r2SCAN+rVV10 gives the reaction Hf(OCH3)2* + 2 F* → Hf vacancy + HfF2(OCH3)2(g) at a top Hf atom (originally bonded to 6 F) on HfF₄(1̄11) surface (periodic surface cell, 1.78 nm² in area) (remark: not checked against measurements; a state may be metastable) an energy to desorb the etch product of 3.48 eV. rev-vdW-DF2//r2SCAN+rVV10 predicts that the reaction Al(SCH3)* + 2 F* → Al vacancy + AlF2(SCH3)(g) at a top Al atom (originally bonded to 6 F) on six-coordinate site of α-AlF₃(011̄2) (periodic surface cell, 1.92 nm² in area) (remark: not checked against measurements) has an energy to desorb the etch product of 4.78 eV. HSE06-D3(BJ)//r2SCAN+rVV10 predicts that the reaction Ga(SCH3)* + 2 F* → Ga vacancy + GaF2(SCH3)(g) at a top Ga atom (originally bonded to 5 F) on GaF3(01-12) at its fivefold site (2.01 nm² cell) (remark: not checked against measurements) has an energy to desorb the etch product of 4.21 eV. HSE06-D3(BJ)//r2SCAN+rVV10 predicts that the reaction Hf(Me2amd)* + 3 F* → Hf vacancy + HfF3(Me2amd)(g) (Me2amd = N,N'-dimethylacetamidinate) at a top Hf atom (originally bonded to 6 F; already out on the surface, 6.3 Å from its lattice site) on fluorinated (1̄11) surface of monoclinic HfO₂ with 18.3 F atoms per nm² (after surface restructuring, in a cell of 1.31 nm²) (remark: not checked against measurements; the surface has many rebuilt forms, and lower ones may exist; the surface is metastable, as it has a lower form) has an energy to desorb the etch product of 2.73 eV.